HfNb4N5 [I4/mmm], at 6 GPa
functional: GGA-PBE
change in volume: -1.978 %

SnTiSr2O6 [P4/mmm], at p = 2 GPa
functional: GGA-PBEsol
change in volume: -1.135 %

Zn6AgAu [R-3m], at p = 7.5 GPa
functional: GGA-PBE
change in volume: -6.835 %

manganese(II) selenide [R-3m], at p = 4 GPa
functional: GGA-PBE
change in volume: -5.228 %

rhombohedral lanthanum orthoferrite [R-3c], at p = 4 GPa
functional: GGA-PBEsol
change in volume: -2.144 %

Ga4SeS3 [P3m1], at 2 GPa
functional: PBE+D3(BJ)
change in volume: -4.966 %

Ru9MoNb2 [P4/mmm], at p = 4 GPa
functional: r2SCAN meta-GGA
change in volume: -1.300 %

ordered Ge0.25Sn0.375Si0.375 [R3m], at p = 2 GPa
functional: GGA-PBEsol
change in volume: -2.952 %

Ni2SnBi [P-6m2], at 4 GPa
functional: r2SCAN meta-GGA
change in volume: -3.224 %

Sc2YTiO6 [R32], at p = 5 GPa
functional: GGA-PBE
change in volume: -4.082 %

Cs2BaPbCl6 [P4/mmm], at 2 GPa
functional: GGA-PBE
change in volume: -8.217 %

hcp magnesium metal [P63/mmc], at p = 1 GPa
functional: GGA-PBE
change in volume: -2.607 %

2H-NbS2 [P63/mmc], at 8 GPa
functional: PBE+D3(BJ)
change in volume: -10.15 %

TaSbO5 [I4mm], at 5 GPa
functional: GGA-PBEsol
change in volume: -3.858 %

MnBaPAs [I4/mmm], at p = 0.5 GPa
functional: GGA-PBEsol
change in volume: -0.869 %

HfPbLa2O6 [R-3], at p = 3 GPa
functional: r2SCAN meta-GGA
change in volume: -3.022 %